AuZn [P2₁3] / r2SCAN / reflectance at a wavelength of 450 nm: 73 % / reflectance at a wavelength of 550 nm: 72 % / reflectance at a wavelength of 633 nm: 72 % / reflectance at a wavelength of 650 nm: 72 %
SrRu₂Ga₃ [Cmcm] / r2SCAN / reflectance at a wavelength of 450 nm: 36 % / reflectance at a wavelength of 550 nm: 49 % / reflectance at a wavelength of 633 nm: 57 % / reflectance at a wavelength of 650 nm: 59 %
Zr₃Ni₂PdAl₃ [P-62m] / r2SCAN / reflectance at a wavelength of 450 nm: 58 % / reflectance at a wavelength of 550 nm: 59 % / reflectance at a wavelength of 633 nm: 59 % / reflectance at a wavelength of 650 nm: 59 %
Ca₆IrPt [P-31c] / r2SCAN / reflectance at a wavelength of 450 nm: 44 % / reflectance at a wavelength of 550 nm: 55 % / reflectance at a wavelength of 633 nm: 58 % / reflectance at a wavelength of 650 nm: 59 %
PbPd₂O₄ [I4₁/a] / r2SCAN / reflectance at a wavelength of 450 nm: 28 % / reflectance at a wavelength of 550 nm: 45 % / reflectance at a wavelength of 633 nm: 43 % / reflectance at a wavelength of 650 nm: 43 %
MnNiIr₂ [I4/mmm] / r2SCAN / reflectance at a wavelength of 450 nm: 66 % / reflectance at a wavelength of 550 nm: 66 % / reflectance at a wavelength of 633 nm: 70 % / reflectance at a wavelength of 650 nm: 71 %
Ti₄GaSiC₂ [P-6m2] / r2SCAN / reflectance at a wavelength of 450 nm: 45 % / reflectance at a wavelength of 550 nm: 48 % / reflectance at a wavelength of 633 nm: 51 % / reflectance at a wavelength of 650 nm: 52 %
Y₈NTe₄Se₃ [R-3m] / r2SCAN+rVV10 / reflectance at a wavelength of 450 nm: 23 % / reflectance at a wavelength of 550 nm: 33 % / reflectance at a wavelength of 633 nm: 40 % / reflectance at a wavelength of 650 nm: 43 %
Sc2PdS [Cmcm] / r2SCAN / reflectance at a wavelength of 450 nm: 38 % / reflectance at a wavelength of 550 nm: 36 % / reflectance at a wavelength of 633 nm: 49 % / reflectance at a wavelength of 650 nm: 48 %
ZrPd8Zn2 [C2/m] / r2SCAN / reflectance at a wavelength of 450 nm: 57 % / reflectance at a wavelength of 550 nm: 58 % / reflectance at a wavelength of 633 nm: 59 % / reflectance at a wavelength of 650 nm: 59 %
Pd₆Ag₂Au [Fmmm] / r2SCAN / reflectance at a wavelength of 450 nm: 56 % / reflectance at a wavelength of 550 nm: 63 % / reflectance at a wavelength of 633 nm: 66 % / reflectance at a wavelength of 650 nm: 66 %
Co₃FeS₄ [P-43m] / r2SCAN / reflectance at a wavelength of 450 nm: 33 % / reflectance at a wavelength of 550 nm: 39 % / reflectance at a wavelength of 633 nm: 40 % / reflectance at a wavelength of 650 nm: 40 %
Y₅AlTe₄ [I4/m] / r2SCAN+rVV10 / reflectance at a wavelength of 450 nm: 29 % / reflectance at a wavelength of 550 nm: 34 % / reflectance at a wavelength of 633 nm: 34 % / reflectance at a wavelength of 650 nm: 34 %
Ta2N [P-31m] / r2SCAN / reflectance at a wavelength of 450 nm: 48 % / reflectance at a wavelength of 550 nm: 53 % / reflectance at a wavelength of 633 nm: 52 % / reflectance at a wavelength of 650 nm: 53 %
ScPdAu₄ [C2/m] / r2SCAN / reflectance at a wavelength of 450 nm: 52 % / reflectance at a wavelength of 550 nm: 51 % / reflectance at a wavelength of 633 nm: 52 % / reflectance at a wavelength of 650 nm: 53 %
Sr₂Pt₅Ga₄ [Fmmm] / r2SCAN / reflectance at a wavelength of 450 nm: 49 % / reflectance at a wavelength of 550 nm: 59 % / reflectance at a wavelength of 633 nm: 61 % / reflectance at a wavelength of 650 nm: 62 %
Ca₃Zn₉Ge₂ [Immm] / r2SCAN / reflectance at a wavelength of 450 nm: 59 % / reflectance at a wavelength of 550 nm: 66 % / reflectance at a wavelength of 633 nm: 66 % / reflectance at a wavelength of 650 nm: 66 %
Mg5Au2Bi2 [Cmce] / r2SCAN / reflectance at a wavelength of 450 nm: 69 % / reflectance at a wavelength of 550 nm: 71 % / reflectance at a wavelength of 633 nm: 67 % / reflectance at a wavelength of 650 nm: 67 %
Ag₅Sb [Amm2] / r2SCAN / reflectance at a wavelength of 450 nm: 65 % / reflectance at a wavelength of 550 nm: 71 % / reflectance at a wavelength of 633 nm: 74 % / reflectance at a wavelength of 650 nm: 73 %
ScMg₂Zn₃ [P-3m1] / r2SCAN / reflectance at a wavelength of 450 nm: 55 % / reflectance at a wavelength of 550 nm: 57 % / reflectance at a wavelength of 633 nm: 62 % / reflectance at a wavelength of 650 nm: 63 %
CaLa₂Sn₅ [Cmcm] / r2SCAN / reflectance at a wavelength of 450 nm: 54 % / reflectance at a wavelength of 550 nm: 57 % / reflectance at a wavelength of 633 nm: 60 % / reflectance at a wavelength of 650 nm: 60 %
ScMg₁₂ [I4/mmm] / r2SCAN / reflectance at a wavelength of 450 nm: 82 % / reflectance at a wavelength of 550 nm: 81 % / reflectance at a wavelength of 633 nm: 79 % / reflectance at a wavelength of 650 nm: 79 %
Sr2Mg2Al15 [R-3m] / r2SCAN / reflectance at a wavelength of 450 nm: 79 % / reflectance at a wavelength of 550 nm: 78 % / reflectance at a wavelength of 633 nm: 78 % / reflectance at a wavelength of 650 nm: 78 %
Zr₂Au₃Al [Fmmm] / r2SCAN / reflectance at a wavelength of 450 nm: 55 % / reflectance at a wavelength of 550 nm: 61 % / reflectance at a wavelength of 633 nm: 62 % / reflectance at a wavelength of 650 nm: 61 %